First-principles data

According to DFT (r2SCAN), K₂V₄O₉ [I4̄, tetragonal] (bands: r2scan) has a bandwidth W of the frontier d band of 0.75 eV, a largest transfer integral within the frontier d-band manifold of 0.185 eV, an effective lattice dimensionality set by the strong intersite hopping amplitudes of 0.00 and a frontier d-level spread of 0.00 eV.
According to DFT (PBEsol), CuAsF5 [P21] has a bandwidth W of the frontier d band of 1.28 eV, a largest transfer integral within the frontier d-band manifold of 0.164 eV, an effective lattice dimensionality set by the strong intersite hopping amplitudes of 2 and a frontier d-level spread of 0.00 eV.
According to DFT (PBEsol), belloite (Cu(OH)Cl) has a bandwidth W of the frontier d band of 1.36 eV, a largest transfer integral within the frontier d-band manifold of 0.196 eV, an effective lattice dimensionality set by the strong intersite hopping amplitudes of 2 and a frontier d-level spread of 0.49 eV.
According to DFT (r2SCAN), vanadium oxydifluoride (VOF₂) [P4mm, tetragonal] (bands: r2scan) has a bandwidth W of the frontier d band of 5.75 eV, a largest transfer integral within the frontier d-band manifold of 0.599 eV, an effective lattice dimensionality set by the strong intersite hopping amplitudes of 3 and a frontier d-level spread of 3.21 eV.
According to DFT (r2SCAN), TcO3·H2O [Cm] (bands: r2scan) has a bandwidth W of the frontier d band of 4.27 eV, a largest transfer integral within the frontier d-band manifold of 0.469 eV, an effective lattice dimensionality set by the strong intersite hopping amplitudes of 2 and a frontier d-level spread of 0.16 eV.
According to DFT (r2SCAN), Cs₂V₄O₉ [I4̄2d, tetragonal] (bands: r2scan) has a bandwidth W of the frontier d band of 0.98 eV, a largest transfer integral within the frontier d-band manifold of 0.253 eV, an effective lattice dimensionality set by the strong intersite hopping amplitudes of 0.00 and a frontier d-level spread of 0.00 eV.
At the DFT (r2SCAN) level, VMoO5 [P4/nmm] (bands: r2scan) shows a bandwidth W of the frontier d band of 1.39 eV, a largest transfer integral within the frontier d-band manifold of 0.171 eV, an effective lattice dimensionality set by the strong intersite hopping amplitudes of 2 and a frontier d-level spread of 0.00 eV.
According to DFT (r2SCAN), KCuGaF₆ [P4mm, tetragonal] (bands: r2scan) has a bandwidth W of the frontier d band of 2.19 eV, a largest transfer integral within the frontier d-band manifold of 0.268 eV, an effective lattice dimensionality set by the strong intersite hopping amplitudes of 2 and a frontier d-level spread of 0.50 eV.
At the DFT (r2SCAN) level, Li₂AgO₂ [C2/m, monoclinic] (bands: r2scan) shows a bandwidth W of the frontier d band of 1.09 eV, a largest transfer integral within the frontier d-band manifold of 0.097 eV, an effective lattice dimensionality set by the strong intersite hopping amplitudes of 2 and a frontier d-level spread of 0.00 eV.
According to DFT (r2SCAN), CrVO₅ [P4/n, tetragonal] (bands: r2scan) has a bandwidth W of the frontier d band of 1.03 eV, a largest transfer integral within the frontier d-band manifold of 0.118 eV, an effective lattice dimensionality set by the strong intersite hopping amplitudes of 2 and a frontier d-level spread of 0.00 eV.